First-principles data

When Ga substituting for Si in HfZr2SiO8 (space group I-4) (1 in 4) is calculated with r²SCAN (remark: doubtful: it includes the strain energy of another functional's geometry), the substitution energy is 5.17 eV.
When Bi substituting for Sn in Sn2GeSiO8 (space group C2/m) (1 in 6) is calculated with rSCAN (remark: doubtful: it includes the strain energy of another functional's geometry), the substitution energy is 4.00 eV.
We ran MACE-MPA-0 (machine-learned potential) on Cl on the O site (site 5 of 6) in Ba₃HfTi₂O₉ (space group #25) (1/18 substitution) and found that its substitution energy is 3.27 eV.
When Zn on the Au site (site 2 of 2) in potassium tetrachloroaurate (space group #14) (1/4 substitution) is calculated with PBE, the substitution energy is -0.63 eV.
We ran MACE-MPA-0 (machine-learned potential) on Nb substituting for Hf (next to 2 C and 4 N) in Hf3C2N (space group I4/mmm) (1 in 15) and found that its substitution energy is 1.64 eV.
We ran SevenNet-l3i5 (machine-learned potential) on S substituting for F (next to 3 Ca, 6 F and 1 Pb) in Ca3PbF8 (space group Cmmm) (1 in 16) and found that its substitution energy is 5.78 eV.
When P on the S site in tungsten disulfide (space group #194) (1/16 substitution) is calculated with LDA (remark: doubtful: it includes the strain energy of another functional's geometry), the substitution energy is 1.87 eV.
When Cd on the Ga site in thallium gallium telluride (space group #140) (1/8 substitution) is calculated with PBEsol, the substitution energy is 0.49 eV.
We ran SevenNet-0 (machine-learned potential) on Li on the Mg site (site 2 of 2) in ordered Mg₀.₄Zn₀.₆S (space group #160) (1/8 substitution) and found that its substitution energy is 1.03 eV.
When Sb on the Si site in sinoite (disilicon dinitride oxide) (1/12 substitution) is calculated with PBEsol (remark: doubtful: it includes the strain energy of another functional's geometry), the substitution energy is 5.93 eV.
We ran PBE on Ti on the Nb site in Ba₃SrNb₂O₉ (space group #164) (1/4 substitution) and found that its substitution energy is 1.59 eV.
We ran LDA on Al on the Si site (site 2 of 4) in ordered Zr₀.₇₅Ti₀.₂₅Si (space group #6) (1/16 substitution) (remark: doubtful: it includes the strain energy of another functional's geometry) and found that its substitution energy is 0.93 eV.
We ran r²SCAN+D3(BJ) on Br on the S site in SnPtSSe₃ (space group #156) (1/4 substitution) and found that its substitution energy is 0.09 eV.
We ran PBEsol on Sc on the Ti site in TiMoAl₆ (space group #123) (biaxial ε∥ = -1.2% on (001), doping level 1/4) and found that its substitution energy is 0.36 eV.
We ran LDA on B on the C site (next to 4 V and 2 Zr) in ZrVC₂ (space group #123) (1/16 substitution) and found that its substitution energy is -0.07 eV.
We ran PET-OMat-S+D3(BJ) (machine-learned potential) on Pb on the Ga site (site 3 of 5) in Ga₅AlAs₄Sb₂ (space group #1) (1/10 substitution) and found that its substitution energy is 1.47 eV.